{"compound": "CuIn3La3Pt2", "space_group": "P-62m", "system": "[0001]–[1-100] shear strain: +4.5%", "method": "r2SCAN+D3(BJ)-ATM", "N(E) within ~0.2 eV of EF [states/eV per atom]": 0.571, "strain-induced change in total energy [meV/atom]": 7.337, "stress in shear [GPa]": 2.211}
{"compound": "HLi2PS4", "space_group": "P1", "system": "-2% uniaxial strain parallel to [100]", "method": "HSE06", "calculated minimum vertical band gap [eV]": 3.764, "strain-induced change in total energy [meV/atom]": 0.586, "applied uniaxial stress (σ > 0 for tension) [GPa]": -0.443}
{"compound": "pyrite-type N2Si", "system": "biaxial ε∥ = +1.2%, (001) plane", "method": "HSE06+BSE", "BSE refractive index at 589 nm": 2.321}
{"compound": "C5W3Zr3", "space_group": "Cm", "system": "biaxial ε∥ = -1%, (001) plane", "method": "r2SCAN", "longest C–X distance (X = first-shell neighbor) [angstrom]": 2.347, "εzz (z normal to the (001) plane) [%]": 0.674}
{"compound": "O7PbSr3Ti", "space_group": "I4mm", "method": "MACE-MPA-0+D3(BJ) (machine-learned potential)", "lowest q = 0 optical phonon frequency ν_opt (minus sign if imaginary) [1/cm]": -188.7}
{"compound": "TiSiO4", "space_group": "F-43m", "method": "rigid-ion Morse (force field)", "bulk modulus B [GPa]": 109}
{"compound": "Pd8SbP2", "space_group": "C2/m", "system": "+0.75% biaxial strain in the (100) plane", "method": "r2SCAN", "longest Pd–X distance (X = first-shell neighbor) [angstrom]": 2.499, "εzz (z normal to the (100) plane) [%]": -0.769}
{"compound": "CrFe2Ni9", "space_group": "P4/mmm", "method": "HSE06", "N(E) within ~0.4 eV of EF [states/eV per atom]": 0.225, "spin polarization near the Fermi level [%]": 33.82, "maximum local spin moment [μ_B]": 3.487}
{"compound": "NiSn2U2Zn", "space_group": "P-6m2", "system": "+3% (0001) biaxial strain, out-of-plane dimension fixed", "method": "vdW-DF-cx", "total magnetic moment per atom [μ_B/atom]": 0.87}
{"compound": "Mg2Pt4Si3Ta", "space_group": "P-4m2", "method": "PBEsol", "enthalpy of formation [eV per atom]": -0.64}
{"compound": "As2Pb2Po2S3", "space_group": "P-3m1", "method": "r2SCAN+rVV10", "C33 [GPa]": 53.14, "C44 [GPa]": 22.87, "VRH Poisson's ratio": 0.277}
{"compound": "GaSr6Zn", "space_group": "Cmmm", "method": "HSEsol", "N(E) within ~0.2 eV of EF [states/eV per atom]": 0.527}